Calculated properties

Calculations on interstitial H (Hᵢ) in TiBa₂OF₆ [Cc, No. 9] with r2SCAN with HSE06 band edges (remark: further charges may be stable) yield a zero-phonon line (ZPL) for hole capture at q = 0 of 4.00 eV, a reorganisation energy λ for hole capture by a centre of charge 0 of 1.29 eV, a ⟨ħω⟩ (h⁺ capture, initial q = 0) of 80 meV, a lower bound to the Huang-Rhys S factor for hole capture at a centre in charge state 0 of 16.2, a classical activation energy for non-radiative capture of a hole by the defect with charge 0 of 1.42 eV and a luminescence band maximum for radiative capture of a hole by the defect with charge 0 of 2.71 eV.
Calculations on the (100) surface of ScFeB4 [Pbam] (ending in B (out of ScFeB) over B, ScFe (out of ScFeB) and B) with r²SCAN yield a shift of the outer B atoms toward the vacuum, relative to the slab midplane of -0.30 Å.